Relaxed structures from a DFT study of Ga substituting for Ag at the Σ9 (221)[1-10] symmetric tilt grain boundary in fcc Ag; one Ga atom per 0.51 nm² of boundary, pulled along its normal at 0 K with the lateral lattice held, 80-site bicrystal 5.8 Å across at its narrowest with boundaries 14 Å apart

They can include metastable forms, forms that only their symmetry keeps from distorting, and reference structures, such as a clean host or a free molecule. Many lattices were held, and may come from another functional. Learned potentials proposed many of the starting structures, and made any amorphous part.

A periodic cell (80 Ag atoms), relaxed in PBEsol with the lattice held, which leaves a tensile stress of 0.1 GPa along z:
80
Lattice="5.7317 0 0 2.8658 8.5975 0 0 0 27.6219" pbc="T T T"
Ag 1.429 1.017 0.61
Ag 4.295 1.016 0.609
Ag 2.864 3.337 1.206
Ag 5.73 3.337 1.205
Ag 4.296 5.788 1.776
Ag 7.161 5.788 1.776
Ag 2.864 8.116 2.509
Ag 5.73 8.116 2.509
Ag 1.432 1.915 3.25
Ag 4.298 1.914 3.25
Ag 2.863 4.335 3.852
Ag 5.728 4.334 3.852
Ag 4.296 6.705 4.526
Ag 7.162 6.705 4.526
Ag 2.861 0.475 5.242
Ag 5.727 0.475 5.243
Ag 1.429 2.882 5.892
Ag 4.294 2.882 5.892
Ag 2.864 5.27 6.552
Ag 5.73 5.27 6.552
Ag 4.298 7.632 7.255
Ag 7.164 7.632 7.254
Ag 2.867 1.422 7.915
Ag 5.733 1.422 7.915
Ag 1.435 3.83 8.565
Ag 4.3 3.83 8.565
Ag 2.866 6.197 9.28
Ag 5.731 6.198 9.28
Ag 4.299 8.568 9.955
Ag 7.165 8.568 9.956
Ag 2.864 2.389 10.558
Ag 5.729 2.389 10.558
Ag 4.297 4.786 11.298
Ag 7.163 4.787 11.297
Ag 2.866 7.114 12.03
Ag 5.732 7.114 12.03
Ag 1.43 0.967 12.604
Ag 4.296 0.967 12.605
Ag 2.865 3.288 13.196
Ag 5.732 3.288 13.197
Ag 4.299 7.587 14.421
Ag 7.165 7.586 14.421
Ag 2.865 5.265 15.014
Ag 5.73 5.265 15.014
Ag 1.433 2.815 15.588
Ag 4.299 2.814 15.588
Ag 2.865 0.486 16.32
Ag 5.731 0.486 16.32
Ag 4.297 6.687 17.06
Ag 7.163 6.687 17.06
Ag 2.866 4.268 17.662
Ag 5.732 4.267 17.662
Ag 1.433 1.897 18.337
Ag 4.299 1.897 18.337
Ag 2.867 8.126 19.053
Ag 5.733 8.127 19.053
Ag 4.3 5.719 19.703
Ag 7.166 5.719 19.703
Ag 2.865 3.331 20.363
Ag 5.73 3.331 20.363
Ag 1.431 0.969 21.065
Ag 4.297 0.969 21.065
Ag 2.861 7.179 21.726
Ag 5.727 7.179 21.726
Ag 4.294 4.771 22.376
Ag 7.16 4.771 22.376
Ag 2.863 2.403 23.091
Ag 5.729 2.403 23.091
Ag 1.43 0.032 23.767
Ag 4.296 0.032 23.767
Ag 2.865 6.211 24.369
Ag 5.731 6.212 24.369
Ag 1.431 3.814 25.108
Ag 4.297 3.814 25.108
Ag 2.862 1.485 25.839
Ag 5.728 1.485 25.84
Ag 4.297 7.633 26.417
Ag 7.164 7.633 26.417
Ag 2.862 5.311 27.007
Ag 5.728 5.312 27.007

A periodic cell (80 Ag atoms), relaxed in PBEsol with the lattice held, which leaves a tensile stress of 4.1 GPa along z:
80
Lattice="5.7317 0 0 2.8658 8.5975 0 0 0 28.4506" pbc="T T T"
Ag 1.425 0.939 0.632
Ag 4.291 0.938 0.632
Ag 2.86 3.29 1.293
Ag 5.726 3.291 1.293
Ag 4.29 5.743 1.827
Ag 7.156 5.743 1.827
Ag 2.86 8.081 2.628
Ag 5.725 8.081 2.627
Ag 1.427 1.873 3.358
Ag 4.294 1.873 3.358
Ag 2.858 4.311 3.98
Ag 5.724 4.311 3.98
Ag 4.29 6.686 4.675
Ag 7.156 6.686 4.675
Ag 2.856 0.466 5.424
Ag 5.722 0.466 5.424
Ag 1.425 2.875 6.066
Ag 4.291 2.875 6.066
Ag 2.861 5.271 6.746
Ag 5.727 5.271 6.747
Ag 4.293 7.637 7.477
Ag 7.159 7.638 7.477
Ag 2.863 1.436 8.158
Ag 5.729 1.436 8.158
Ag 1.431 3.845 8.8
Ag 4.297 3.844 8.8
Ag 2.863 6.222 9.548
Ag 5.729 6.222 9.548
Ag 4.295 8.596 10.243
Ag 7.161 8.597 10.242
Ag 2.86 2.436 10.865
Ag 5.726 2.437 10.866
Ag 4.294 4.826 11.595
Ag 7.16 4.825 11.595
Ag 2.863 7.163 12.394
Ag 5.729 7.163 12.394
Ag 1.428 1.018 12.932
Ag 4.294 1.018 12.931
Ag 2.863 3.37 13.591
Ag 5.729 3.37 13.591
Ag 4.299 7.668 14.856
Ag 7.165 7.668 14.856
Ag 2.864 5.316 15.517
Ag 5.73 5.316 15.517
Ag 1.431 2.864 16.053
Ag 4.297 2.863 16.052
Ag 2.863 0.526 16.852
Ag 5.729 0.526 16.852
Ag 4.295 6.734 17.582
Ag 7.161 6.734 17.582
Ag 2.864 4.296 18.205
Ag 5.729 4.297 18.205
Ag 1.431 1.922 18.9
Ag 4.297 1.921 18.9
Ag 2.866 8.142 19.648
Ag 5.732 8.142 19.648
Ag 4.297 5.733 20.291
Ag 7.163 5.733 20.29
Ag 2.86 3.337 20.971
Ag 5.727 3.337 20.971
Ag 1.428 0.97 21.701
Ag 4.293 0.97 21.701
Ag 2.857 7.172 22.383
Ag 5.722 7.172 22.383
Ag 4.288 4.763 23.025
Ag 7.154 4.763 23.025
Ag 2.856 2.385 23.772
Ag 5.722 2.385 23.772
Ag 1.424 0.01 24.468
Ag 4.29 0.01 24.468
Ag 2.858 6.17 25.091
Ag 5.724 6.171 25.091
Ag 1.424 3.78 25.82
Ag 4.29 3.781 25.819
Ag 2.856 1.442 26.62
Ag 5.722 1.443 26.62
Ag 4.289 7.588 27.158
Ag 7.155 7.588 27.158
Ag 2.855 5.235 27.816
Ag 5.72 5.235 27.815

A periodic cell (80 Ag atoms), relaxed in PBEsol with the lattice held, which leaves a tensile stress of 6.7 GPa along z:
80
Lattice="5.7317 0 0 2.8658 8.5975 0 0 0 29.2793" pbc="T T T"
Ag 1.423 0.844 0.643
Ag 4.289 0.844 0.643
Ag 2.859 3.218 1.373
Ag 5.724 3.218 1.373
Ag 4.289 5.673 1.877
Ag 7.155 5.672 1.878
Ag 2.857 8.024 2.726
Ag 5.723 8.024 2.726
Ag 1.426 1.814 3.466
Ag 4.291 1.814 3.466
Ag 2.855 4.269 4.105
Ag 5.721 4.269 4.104
Ag 4.288 6.654 4.818
Ag 7.153 6.654 4.818
Ag 2.854 0.44 5.599
Ag 5.72 0.44 5.599
Ag 1.423 2.855 6.238
Ag 4.289 2.856 6.238
Ag 2.86 5.264 6.935
Ag 5.726 5.264 6.934
Ag 4.293 7.636 7.696
Ag 7.159 7.636 7.697
Ag 2.864 1.445 8.396
Ag 5.73 1.445 8.396
Ag 1.433 3.861 9.034
Ag 4.298 3.861 9.033
Ag 2.865 6.246 9.812
Ag 5.731 6.246 9.812
Ag 1.431 0.032 10.53
Ag 4.298 0.032 10.53
Ag 2.86 2.488 11.166
Ag 5.726 2.488 11.166
Ag 4.295 4.876 11.905
Ag 7.161 4.876 11.905
Ag 2.863 7.227 12.756
Ag 5.729 7.227 12.756
Ag 1.43 1.084 13.26
Ag 4.296 1.084 13.26
Ag 2.864 3.46 13.988
Ag 5.73 3.459 13.988
Ag 4.294 7.758 15.284
Ag 7.16 7.758 15.284
Ag 2.86 5.383 16.012
Ag 5.725 5.383 16.012
Ag 1.428 2.929 16.516
Ag 4.293 2.929 16.516
Ag 2.86 0.579 17.366
Ag 5.726 0.579 17.366
Ag 4.291 6.788 18.106
Ag 7.157 6.788 18.106
Ag 2.862 4.332 18.743
Ag 5.728 4.332 18.742
Ag 1.43 1.948 19.459
Ag 4.296 1.949 19.459
Ag 2.863 8.162 20.239
Ag 5.729 8.162 20.239
Ag 4.295 5.746 20.876
Ag 7.16 5.746 20.876
Ag 2.858 3.339 21.575
Ag 5.724 3.338 21.574
Ag 1.425 0.966 22.337
Ag 4.291 0.966 22.337
Ag 2.855 7.156 23.034
Ag 5.72 7.156 23.034
Ag 4.286 4.74 23.672
Ag 7.152 4.74 23.672
Ag 2.853 2.357 24.453
Ag 5.719 2.356 24.453
Ag 4.287 8.569 25.168
Ag 7.152 8.569 25.168
Ag 2.857 6.114 25.805
Ag 5.723 6.113 25.805
Ag 1.422 3.727 26.546
Ag 4.288 3.727 26.546
Ag 2.854 1.375 27.395
Ag 5.72 1.375 27.394
Ag 4.288 7.518 27.899
Ag 7.154 7.518 27.898
Ag 2.853 5.144 28.629
Ag 5.719 5.144 28.629

A periodic cell (80 Ag atoms), relaxed in PBEsol with the lattice held, which leaves a tensile stress of 8.7 GPa along z:
80
Lattice="5.7317 0 0 2.8658 8.5975 0 0 0 30.1079" pbc="T T T"
Ag 1.424 0.74 0.632
Ag 4.289 0.74 0.633
Ag 2.857 3.116 1.463
Ag 5.723 3.116 1.46
Ag 4.289 5.575 1.944
Ag 7.155 5.575 1.945
Ag 2.857 7.955 2.794
Ag 5.724 7.955 2.794
Ag 1.426 1.735 3.591
Ag 4.292 1.735 3.59
Ag 2.855 4.21 4.229
Ag 5.721 4.21 4.226
Ag 4.288 6.617 4.946
Ag 7.154 6.617 4.947
Ag 2.855 0.399 5.781
Ag 5.721 0.399 5.78
Ag 1.423 2.833 6.413
Ag 4.289 2.833 6.413
Ag 2.861 5.26 7.11
Ag 5.726 5.26 7.109
Ag 4.293 7.631 7.932
Ag 7.16 7.63 7.931
Ag 2.865 1.46 8.627
Ag 5.73 1.46 8.628
Ag 1.433 3.893 9.258
Ag 4.298 3.893 9.26
Ag 2.865 6.272 10.094
Ag 5.731 6.273 10.095
Ag 1.432 0.083 10.812
Ag 4.297 0.082 10.814
Ag 2.861 2.558 11.45
Ag 5.727 2.558 11.45
Ag 4.295 4.934 12.247
Ag 7.161 4.935 12.249
Ag 2.863 7.316 13.093
Ag 5.728 7.315 13.098
Ag 1.428 1.177 13.577
Ag 4.294 1.177 13.579
Ag 2.863 3.553 14.41
Ag 5.729 3.553 14.41
Ag 4.296 7.852 15.687
Ag 7.162 7.852 15.687
Ag 2.862 5.476 16.517
Ag 5.727 5.476 16.517
Ag 1.428 3.018 17.001
Ag 4.294 3.017 16.998
Ag 2.861 0.638 17.848
Ag 5.726 0.637 17.848
Ag 4.293 6.857 18.646
Ag 7.158 6.857 18.645
Ag 2.863 4.38 19.281
Ag 5.729 4.381 19.283
Ag 1.431 1.973 20.002
Ag 4.298 1.974 20.002
Ag 2.864 8.192 20.837
Ag 5.73 8.192 20.837
Ag 4.296 5.758 21.466
Ag 7.162 5.759 21.467
Ag 2.859 3.333 22.164
Ag 5.725 3.332 22.165
Ag 1.427 0.962 22.987
Ag 4.293 0.962 22.987
Ag 2.856 7.132 23.68
Ag 5.722 7.132 23.683
Ag 4.287 4.698 24.315
Ag 7.153 4.698 24.315
Ag 5.721 2.32 25.149
Ag 2.855 2.318 25.151
Ag 4.289 8.509 25.866
Ag 7.155 8.51 25.868
Ag 2.859 6.035 26.504
Ag 5.725 6.035 26.505
Ag 1.424 3.658 27.302
Ag 4.29 3.658 27.301
Ag 2.855 1.277 28.149
Ag 5.722 1.279 28.153
Ag 4.288 7.416 28.632
Ag 7.154 7.416 28.633
Ag 2.854 5.039 29.464
Ag 5.72 5.04 29.462

A periodic cell (80 Ag atoms), relaxed in PBEsol with the lattice held, which leaves a tensile stress of 8.4 GPa along z:
80
Lattice="5.7317 0 0 2.8658 8.5975 0 0 0 30.9366" pbc="T T T"
Ag 1.424 0.585 0.37
Ag 4.291 0.583 0.371
Ag 2.86 2.775 1.72
Ag 5.727 2.775 1.72
Ag 4.292 5.341 2.116
Ag 7.156 5.341 2.115
Ag 2.857 7.922 2.571
Ag 5.724 7.923 2.571
Ag 1.431 1.469 3.948
Ag 4.296 1.469 3.948
Ag 2.859 4.064 4.376
Ag 5.724 4.064 4.376
Ag 4.288 6.652 4.782
Ag 7.154 6.652 4.782
Ag 2.86 0.193 6.206
Ag 5.725 0.193 6.205
Ag 1.425 2.78 6.599
Ag 4.291 2.78 6.599
Ag 2.859 5.381 7.016
Ag 5.724 5.381 7.015
Ag 4.297 7.515 8.435
Ag 7.164 7.515 8.435
Ag 2.866 1.519 8.853
Ag 5.731 1.518 8.852
Ag 1.431 4.103 9.247
Ag 4.297 4.104 9.248
Ag 2.869 6.244 10.666
Ag 5.734 6.244 10.667
Ag 1.433 0.234 11.075
Ag 4.299 0.234 11.075
Ag 2.86 2.827 11.506
Ag 5.726 2.826 11.506
Ag 4.299 4.974 12.877
Ag 7.164 4.974 12.878
Ag 2.866 7.553 13.333
Ag 5.732 7.553 13.333
Ag 1.43 1.519 13.734
Ag 4.297 1.52 13.733
Ag 2.866 3.712 15.078
Ag 5.732 3.714 15.078
Ag 4.299 8.005 15.835
Ag 7.166 8.007 15.835
Ag 2.864 5.82 17.188
Ag 5.73 5.821 17.189
Ag 1.433 3.254 17.58
Ag 4.299 3.253 17.58
Ag 2.867 0.67 18.033
Ag 5.732 0.671 18.033
Ag 4.293 7.127 19.417
Ag 7.16 7.126 19.418
Ag 2.865 4.529 19.841
Ag 5.733 4.529 19.841
Ag 1.436 1.939 20.245
Ag 4.303 1.939 20.245
Ag 2.864 8.402 21.677
Ag 5.729 8.402 21.677
Ag 4.298 5.814 22.065
Ag 7.164 5.812 22.066
Ag 2.865 3.209 22.478
Ag 5.731 3.21 22.479
Ag 1.426 1.081 23.908
Ag 4.292 1.081 23.907
Ag 2.857 7.074 24.319
Ag 5.724 7.074 24.32
Ag 4.291 4.487 24.711
Ag 7.158 4.486 24.712
Ag 2.855 2.351 26.139
Ag 5.72 2.35 26.139
Ag 4.291 8.359 26.545
Ag 7.156 8.359 26.543
Ag 2.864 5.764 26.971
Ag 5.728 5.764 26.971
Ag 1.424 3.621 28.35
Ag 4.29 3.62 28.35
Ag 2.857 1.039 28.804
Ag 5.723 1.039 28.804
Ag 4.293 7.072 29.201
Ag 7.158 7.072 29.199
Ag 2.858 4.882 30.549
Ag 5.723 4.882 30.549

A periodic cell (80 Ag atoms), relaxed in PBEsol with the lattice held, which leaves a tensile stress of 9.1 GPa along z:
80
Lattice="5.7317 0 0 2.8658 8.5975 0 0 0 31.7652" pbc="T T T"
Ag 1.441 0.545 0.267
Ag 4.307 0.545 0.267
Ag 2.879 2.573 1.92
Ag 5.744 2.575 1.919
Ag 4.306 5.221 2.226
Ag 7.173 5.22 2.227
Ag 2.87 7.963 2.539
Ag 5.735 7.964 2.539
Ag 1.444 1.333 4.226
Ag 4.31 1.334 4.226
Ag 2.871 4.006 4.515
Ag 5.737 4.007 4.516
Ag 4.295 6.7 4.783
Ag 7.161 6.699 4.783
Ag 2.871 0.069 6.513
Ag 5.736 0.071 6.513
Ag 1.431 2.763 6.788
Ag 4.296 2.764 6.789
Ag 2.857 5.462 7.069
Ag 5.722 5.464 7.069
Ag 4.3 7.422 8.793
Ag 7.166 7.421 8.793
Ag 2.86 1.523 9.072
Ag 5.726 1.524 9.073
Ag 1.421 4.216 9.349
Ag 4.287 4.216 9.35
Ag 2.863 6.185 11.078
Ag 5.729 6.185 11.079
Ag 1.421 0.282 11.345
Ag 4.287 0.281 11.345
Ag 2.848 2.953 11.636
Ag 5.713 2.954 11.636
Ag 4.287 4.922 13.323
Ag 7.153 4.921 13.323
Ag 2.849 7.664 13.636
Ag 5.715 7.664 13.636
Ag 1.412 1.715 13.944
Ag 4.278 1.713 13.945
Ag 2.85 3.745 15.595
Ag 5.715 3.744 15.595
Ag 4.282 8.048 16.149
Ag 7.147 8.05 16.149
Ag 2.842 6.018 17.801
Ag 5.708 6.019 17.802
Ag 1.415 3.37 18.109
Ag 4.281 3.371 18.109
Ag 2.853 0.628 18.421
Ag 5.719 0.629 18.421
Ag 4.277 7.258 20.108
Ag 7.143 7.257 20.107
Ag 2.852 4.583 20.399
Ag 5.717 4.585 20.399
Ag 1.428 1.89 20.666
Ag 4.294 1.891 20.666
Ag 2.852 8.518 22.395
Ag 5.718 8.517 22.395
Ag 4.292 5.825 22.671
Ag 7.158 5.826 22.671
Ag 2.866 3.127 22.952
Ag 5.731 3.127 22.952
Ag 1.422 1.166 24.675
Ag 4.288 1.166 24.675
Ag 2.864 7.065 24.956
Ag 5.73 7.064 24.956
Ag 4.302 4.372 25.232
Ag 7.168 4.372 25.232
Ag 2.86 2.402 26.96
Ag 5.726 2.402 26.96
Ag 4.303 8.306 27.229
Ag 7.169 8.307 27.229
Ag 2.875 5.633 27.519
Ag 5.742 5.633 27.519
Ag 1.435 3.663 29.204
Ag 4.301 3.663 29.204
Ag 2.873 0.923 29.518
Ag 5.739 0.922 29.518
Ag 4.311 6.872 29.826
Ag 7.176 6.871 29.825
Ag 2.872 4.84 31.477
Ag 5.739 4.839 31.478

A periodic cell (80 Ag atoms), relaxed in PBEsol with the lattice held, which leaves a tensile stress of 9.6 GPa along z:
80
Lattice="5.7317 0 0 2.8658 8.5975 0 0 0 32.1796" pbc="T T T"
Ag 1.445 0.57 0.261
Ag 4.312 0.568 0.261
Ag 2.885 2.507 2.026
Ag 5.751 2.509 2.023
Ag 4.313 5.176 2.272
Ag 7.179 5.175 2.271
Ag 2.872 8 2.568
Ag 5.738 8.001 2.568
Ag 1.448 1.301 4.354
Ag 4.315 1.3 4.354
Ag 2.875 3.997 4.593
Ag 5.74 3.997 4.592
Ag 4.294 6.708 4.816
Ag 7.16 6.708 4.816
Ag 2.872 0.033 6.639
Ag 5.738 0.032 6.638
Ag 1.432 2.764 6.892
Ag 4.298 2.763 6.892
Ag 2.852 5.484 7.135
Ag 5.718 5.484 7.134
Ag 4.3 7.394 8.943
Ag 7.166 7.395 8.943
Ag 2.857 1.517 9.185
Ag 5.723 1.516 9.185
Ag 4.281 4.248 9.438
Ag 7.147 4.248 9.438
Ag 2.859 6.171 11.262
Ag 5.725 6.169 11.262
Ag 1.416 0.284 11.485
Ag 4.281 0.284 11.485
Ag 2.838 2.981 11.723
Ag 5.705 2.98 11.723
Ag 4.282 4.877 13.509
Ag 7.148 4.878 13.509
Ag 2.843 7.706 13.806
Ag 5.709 7.703 13.807
Ag 1.404 1.774 14.053
Ag 4.269 1.776 14.052
Ag 2.843 3.712 15.816
Ag 5.708 3.713 15.816
Ag 4.275 8.026 16.347
Ag 7.141 8.025 16.348
Ag 2.835 6.088 18.117
Ag 5.701 6.087 18.115
Ag 1.411 3.417 18.359
Ag 4.276 3.416 18.359
Ag 2.848 0.588 18.657
Ag 5.714 0.588 18.657
Ag 4.272 7.289 20.446
Ag 7.137 7.289 20.446
Ag 2.849 4.591 20.68
Ag 5.714 4.591 20.681
Ag 1.427 1.878 20.904
Ag 4.293 1.877 20.904
Ag 5.713 8.552 22.732
Ag 8.579 8.555 22.73
Ag 4.291 5.82 22.982
Ag 7.156 5.82 22.982
Ag 2.869 3.1 23.223
Ag 5.734 3.099 23.223
Ag 1.421 1.188 25.035
Ag 4.286 1.189 25.034
Ag 2.866 7.065 25.275
Ag 5.732 7.063 25.276
Ag 4.307 4.332 25.527
Ag 7.174 4.332 25.527
Ag 2.863 2.41 27.353
Ag 5.728 2.411 27.353
Ag 4.309 8.294 27.576
Ag 7.175 8.295 27.575
Ag 2.883 5.597 27.812
Ag 5.75 5.595 27.812
Ag 1.441 3.697 29.602
Ag 4.307 3.701 29.6
Ag 2.88 0.871 29.898
Ag 5.746 0.873 29.897
Ag 4.32 6.797 30.14
Ag 7.186 6.799 30.142
Ag 2.88 4.859 31.91
Ag 5.745 4.858 31.91

A periodic cell (80 Ag atoms), relaxed in PBEsol with the lattice held, which leaves a tensile stress of 9.8 GPa along z:
80
Lattice="5.7317 0 0 2.8658 8.5975 0 0 0 32.3867" pbc="T T T"
Ag 1.452 0.596 0.265
Ag 4.317 0.595 0.265
Ag 2.888 2.486 2.078
Ag 5.755 2.484 2.079
Ag 4.318 5.155 2.292
Ag 7.183 5.154 2.292
Ag 2.878 8.018 2.586
Ag 5.743 8.022 2.588
Ag 1.455 1.286 4.415
Ag 4.32 1.287 4.415
Ag 2.878 3.995 4.631
Ag 5.744 3.996 4.631
Ag 4.298 6.714 4.836
Ag 7.164 6.713 4.835
Ag 0.011 0.019 6.702
Ag 2.877 0.016 6.701
Ag 1.434 2.762 6.944
Ag 4.3 2.764 6.945
Ag 2.854 5.492 7.17
Ag 5.72 5.491 7.17
Ag 4.302 7.379 9.014
Ag 7.168 7.383 9.014
Ag 2.859 1.511 9.242
Ag 5.725 1.513 9.244
Ag 4.281 4.258 9.485
Ag 7.146 4.258 9.485
Ag 5.727 6.161 11.35
Ag 2.861 6.163 11.35
Ag 1.416 0.279 11.554
Ag 4.282 0.28 11.555
Ag 2.841 2.986 11.77
Ag 5.707 2.988 11.77
Ag 4.283 4.853 13.597
Ag 7.149 4.853 13.596
Ag 2.843 7.721 13.894
Ag 5.709 7.72 13.894
Ag 1.406 1.789 14.108
Ag 4.271 1.79 14.109
Ag 2.844 3.677 15.917
Ag 5.71 3.68 15.918
Ag 4.276 8.01 16.454
Ag 7.142 8.011 16.454
Ag 2.837 6.12 18.276
Ag 5.703 6.116 18.274
Ag 1.41 3.441 18.48
Ag 4.275 3.439 18.48
Ag 2.85 0.574 18.779
Ag 5.716 0.574 18.78
Ag 4.271 7.305 20.609
Ag 7.137 7.304 20.61
Ag 2.848 4.593 20.822
Ag 5.713 4.594 20.821
Ag 1.428 1.878 21.027
Ag 4.293 1.876 21.029
Ag 5.71 8.566 22.894
Ag 8.575 8.566 22.894
Ag 4.288 5.82 23.135
Ag 7.154 5.818 23.136
Ag 2.87 3.091 23.362
Ag 5.736 3.091 23.362
Ag 1.418 1.197 25.208
Ag 4.284 1.197 25.208
Ag 2.866 7.066 25.434
Ag 5.732 7.066 25.435
Ag 1.445 4.318 25.676
Ag 4.311 4.318 25.675
Ag 2.862 2.412 27.542
Ag 5.728 2.412 27.543
Ag 4.31 8.293 27.749
Ag 7.177 8.293 27.749
Ag 2.888 5.582 27.961
Ag 5.753 5.581 27.961
Ag 1.442 3.715 29.792
Ag 4.309 3.717 29.791
Ag 2.887 0.848 30.088
Ag 5.752 0.847 30.089
Ag 4.323 6.77 30.297
Ag 7.189 6.769 30.296
Ag 2.884 4.877 32.118
Ag 5.75 4.879 32.117

A periodic cell (80 Ag atoms), relaxed in RPBE with the lattice held, which leaves a compressive stress of 0.2 GPa along z:
80
Lattice="5.9558 0 0 2.9779 8.9337 0 0 0 28.7019" pbc="T T T"
Ag 1.481 1.042 0.632
Ag 4.458 1.042 0.632
Ag 2.972 3.454 1.27
Ag 5.95 3.453 1.269
Ag 4.46 5.986 1.855
Ag 7.438 5.987 1.854
Ag 2.971 8.416 2.614
Ag 5.949 8.416 2.613
Ag 1.485 1.971 3.378
Ag 4.463 1.971 3.377
Ag 2.973 4.487 4.017
Ag 5.951 4.486 4.017
Ag 4.461 6.956 4.704
Ag 7.438 6.956 4.704
Ag 2.972 0.485 5.454
Ag 5.95 0.485 5.454
Ag 1.484 2.986 6.124
Ag 4.46 2.986 6.124
Ag 2.974 5.473 6.812
Ag 5.952 5.473 6.812
Ag 4.464 7.925 7.539
Ag 7.442 7.925 7.539
Ag 2.977 1.479 8.227
Ag 5.955 1.479 8.227
Ag 1.488 3.98 8.899
Ag 4.467 3.98 8.899
Ag 2.977 6.443 9.647
Ag 5.955 6.442 9.647
Ag 4.465 8.912 10.333
Ag 7.443 8.912 10.334
Ag 2.975 2.493 10.974
Ag 5.952 2.493 10.975
Ag 4.465 4.982 11.738
Ag 7.443 4.983 11.738
Ag 2.977 7.413 12.494
Ag 5.954 7.413 12.494
Ag 1.487 1.01 13.083
Ag 4.464 1.01 13.087
Ag 2.978 3.421 13.718
Ag 5.956 3.422 13.717
Ag 4.466 7.885 14.983
Ag 7.444 7.885 14.983
Ag 2.974 5.474 15.622
Ag 5.952 5.474 15.621
Ag 1.487 2.94 16.205
Ag 4.466 2.939 16.204
Ag 2.975 0.511 16.966
Ag 5.954 0.51 16.965
Ag 4.463 6.957 17.729
Ag 7.44 6.957 17.728
Ag 2.976 4.44 18.368
Ag 5.953 4.441 18.368
Ag 1.488 1.972 19.054
Ag 4.466 1.972 19.054
Ag 2.976 8.443 19.804
Ag 5.955 8.443 19.805
Ag 4.466 5.942 20.475
Ag 7.443 5.942 20.475
Ag 2.975 3.454 21.163
Ag 5.953 3.454 21.163
Ag 1.486 1.002 21.89
Ag 4.463 1.002 21.89
Ag 2.972 7.448 22.578
Ag 5.95 7.448 22.578
Ag 4.462 4.947 23.249
Ag 7.44 4.948 23.25
Ag 2.973 2.485 23.998
Ag 5.951 2.485 23.998
Ag 1.486 0.016 24.685
Ag 4.464 0.016 24.685
Ag 2.977 6.435 25.325
Ag 5.955 6.435 25.326
Ag 1.485 3.947 26.087
Ag 4.462 3.946 26.087
Ag 2.973 1.517 26.847
Ag 5.95 1.517 26.845
Ag 4.465 7.919 27.434
Ag 7.444 7.918 27.436
Ag 2.973 5.506 28.07
Ag 5.95 5.507 28.069

A periodic cell (80 Ag atoms), relaxed in RPBE with the lattice held, which leaves a tensile stress of 2.2 GPa along z:
80
Lattice="5.9558 0 0 2.9779 8.9337 0 0 0 29.5629" pbc="T T T"
Ag 1.473 0.967 0.653
Ag 4.451 0.968 0.653
Ag 2.965 3.411 1.361
Ag 5.943 3.41 1.358
Ag 4.453 5.941 1.911
Ag 7.43 5.939 1.914
Ag 2.966 8.38 2.736
Ag 5.944 8.38 2.736
Ag 1.479 1.927 3.488
Ag 4.457 1.927 3.488
Ag 2.967 4.457 4.155
Ag 5.944 4.456 4.154
Ag 4.454 6.931 4.859
Ag 7.432 6.932 4.859
Ag 2.967 0.469 5.639
Ag 5.944 0.469 5.638
Ag 1.479 2.97 6.306
Ag 4.457 2.97 6.306
Ag 2.972 5.466 7.014
Ag 5.95 5.466 7.013
Ag 4.462 7.925 7.768
Ag 7.44 7.925 7.768
Ag 2.976 1.487 8.476
Ag 5.955 1.487 8.476
Ag 1.49 3.988 9.143
Ag 4.468 3.988 9.143
Ag 2.979 6.46 9.922
Ag 5.958 6.459 9.922
Ag 1.491 0 10.628
Ag 4.469 0 10.627
Ag 2.978 2.529 11.294
Ag 5.956 2.529 11.294
Ag 4.47 5.01 12.045
Ag 7.448 5.01 12.045
Ag 5.961 7.449 12.871
Ag 2.984 7.45 12.87
Ag 1.494 1.048 13.422
Ag 4.471 1.047 13.421
Ag 2.984 3.491 14.128
Ag 5.961 3.492 14.128
Ag 4.475 7.956 15.433
Ag 7.453 7.955 15.433
Ag 2.983 5.514 16.143
Ag 5.961 5.514 16.144
Ag 1.494 2.983 16.69
Ag 4.472 2.985 16.692
Ag 2.981 0.544 17.515
Ag 5.959 0.545 17.515
Ag 4.467 6.998 18.27
Ag 7.445 6.998 18.27
Ag 2.981 4.468 18.936
Ag 5.958 4.468 18.936
Ag 1.491 1.994 19.639
Ag 4.469 1.994 19.639
Ag 2.98 8.456 20.42
Ag 5.957 8.456 20.42
Ag 4.467 5.956 21.087
Ag 7.444 5.956 21.087
Ag 2.973 3.46 21.794
Ag 5.952 3.46 21.794
Ag 1.483 1.001 22.549
Ag 4.461 1.002 22.549
Ag 2.968 7.439 23.258
Ag 5.946 7.44 23.257
Ag 4.454 4.938 23.924
Ag 7.432 4.938 23.924
Ag 2.965 2.468 24.703
Ag 5.943 2.468 24.705
Ag 4.454 8.928 25.409
Ag 7.432 8.928 25.407
Ag 2.968 6.397 26.075
Ag 5.946 6.398 26.074
Ag 1.477 3.917 26.828
Ag 4.454 3.918 26.828
Ag 2.964 1.478 27.654
Ag 5.942 1.478 27.654
Ag 4.454 7.88 28.201
Ag 7.433 7.881 28.199
Ag 2.964 5.438 28.912
Ag 5.941 5.438 28.911
